DFT results

RaCdGe (No. 194) by r2SCAN meta-GGA -> dNN(Cd–Ge) 2.74 Å, dNN(Ra–Cd) 3.72 Å
TaNiRhGa (No. 119) by r2SCAN meta-GGA -> dNN(Ni–Ga) 2.66 Å, dNN(Ta–Ni) 2.66 Å, dNN(Ta–Rh) 2.66 Å
ScPtIn2 (No. 63) by r2SCAN meta-GGA -> dNN(Pt–In) 2.72 Å, dNN(Sc–Pt) 2.92 Å
Y4RhInGe4 (No. 12) by r2SCAN meta-GGA -> dNN(Rh–Ge) 2.47 Å, NN Ge–Ge separation 2.60 Å, dNN(In–Ge) 2.85 Å, dNN(Y–Ge) 2.92 Å
Tl2PuSe3 (No. 12) by r2SCAN+rVV10 -> dNN(Pu–Se) 2.81 Å, dNN(Tl–Se) 3.12 Å
HfTaN (No. 156) by r2SCAN meta-GGA -> dNN(Ta–N) 2.20 Å, dNN(Hf–N) 2.23 Å
YFe2SiB (No. 107) by r2SCAN meta-GGA -> dNN(Fe–B) 2.21 Å, dNN(Si–B) 2.28 Å, dNN(Y–B) 2.79 Å
Ba8RhAg2 (C2/m) by r2SCAN+rVV10 -> NN Ag–Ag separation 2.88 Å, dNN(Ba–Rh) 2.96 Å, dNN(Ba–Ag) 3.33 Å
Ba2Au6GaSi2 (R-3m) by r2SCAN meta-GGA -> dNN(Au–Si) 2.37 Å, NN Si–Si separation 2.37 Å, dNN(Au–Ga) 2.57 Å, dNN(Ba–Si) 3.45 Å
C16H17BrN2O4 (No. 2) by r2SCAN+rVV10 -> dNN(C–H) 1.08 Å, dNN(C–O) 1.22 Å, dNN(C–N) 1.30 Å, NN C–C separation 1.37 Å, dNN(C–Br) 2.00 Å
Sc2IrGe2 (No. 12) by r2SCAN meta-GGA -> dNN(Ir–Ge) 2.45 Å, dNN(Sc–Ir) 2.82 Å
La2PuS3 (No. 164) by r2SCAN meta-GGA -> dNN(Pu–S) 2.85 Å, dNN(La–S) 2.94 Å
SrLa2Pd4Ge4 (No. 71) by r2SCAN meta-GGA -> dNN(Pd–Ge) 2.49 Å, NN Ge–Ge separation 2.51 Å, dNN(La–Ge) 3.28 Å, dNN(Sr–Pd) 3.30 Å
C10H9CuN3O6PV (No. 2) by r2SCAN+rVV10 -> dNN(N–H) 1.02 Å, dNN(C–H) 1.08 Å, dNN(C–N) 1.34 Å, dNN(P–O) 1.50 Å, dNN(V–O) 1.60 Å, dNN(Cu–O) 1.93 Å
Rb3CeU2O9 (P3m1) by r2SCAN+U -> dNN(U–O) 2.07 Å, dNN(Ce–O) 2.22 Å, dNN(Rb–O) 3.06 Å
S4Br2O15 (P1) by r2SCAN+rVV10 -> dNN(S–O) 1.41 Å, dNN(Br–O) 1.78 Å
perovskite TbRhO3 by r2SCAN meta-GGA -> dNN(Rh–O) 2.04 Å, dNN(Tb–O) 2.23 Å
BaAg2SnGe (I4mm) by r2SCAN meta-GGA -> dNN(Ag–Ge) 2.71 Å, dNN(Sn–Ge) 2.72 Å, dNN(Ba–Ag) 3.57 Å
CuFe2V3O12 (No. 2) by r2SCAN+U -> dNN(V–O) 1.58 Å, dNN(Cu–O) 1.79 Å, dNN(Fe–O) 1.88 Å
CsSnF5 (P4/mmm) by r2SCAN meta-GGA -> dNN(Sn–F) 1.94 Å, dNN(Cs–F) 3.08 Å
Ba2MgIn (No. 225) by r2SCAN meta-GGA -> dNN(Ba–In) 3.72 Å, dNN(Ba–Mg) 3.72 Å
Mg8InGa2 (No. 2) by r2SCAN meta-GGA -> NN Mg–Mg separation 2.99 Å, dNN(Mg–Ga) 3.01 Å, dNN(Mg–In) 3.05 Å
C7H6CdN4S2 (No. 14) by r2SCAN+rVV10 -> dNN(C–H) 1.08 Å, dNN(C–N) 1.17 Å, dNN(C–S) 1.63 Å, dNN(Cd–N) 2.26 Å
SrCeAsP (No. 160) by r2SCAN+rVV10 -> dNN(Ce–P) 2.87 Å, dNN(Ce–As) 2.93 Å, dNN(Sr–P) 3.13 Å
HfNiRh2 (No. 123) by r2SCAN meta-GGA -> dNN(Hf–Rh) 2.71 Å, dNN(Ni–Rh) 2.71 Å
Mo2NiPt (No. 59) by r2SCAN meta-GGA -> NN Mo–Mo separation 2.66 Å, dNN(Ni–Pt) 2.66 Å
CsLuZnS3 (No. 63) by r2SCAN+rVV10 -> dNN(Zn–S) 2.29 Å, dNN(Lu–S) 2.69 Å, dNN(Cs–S) 3.49 Å
Bi6O7Cl3F (Pnma) by r2SCAN meta-GGA -> dNN(Bi–O) 2.14 Å, dNN(Bi–F) 2.33 Å, dNN(Bi–Cl) 3.11 Å
TmNi4Cd (F-43m) by r2SCAN meta-GGA -> NN Ni–Ni separation 2.43 Å, dNN(Ni–Cd) 2.86 Å, dNN(Tm–Ni) 2.87 Å
HfCoB4 (Pbam) by r2SCAN meta-GGA -> NN B–B separation 1.69 Å, dNN(Co–B) 2.12 Å, dNN(Hf–B) 2.47 Å
Ru2VGa (No. 123) by r2SCAN meta-GGA -> dNN(Ru–V) 2.57 Å, dNN(Ru–Ga) 2.61 Å
LiLuCuAl (No. 216) by r2SCAN meta-GGA -> dNN(Li–Al) 2.76 Å, dNN(Li–Lu) 2.76 Å, dNN(Lu–Cu) 2.76 Å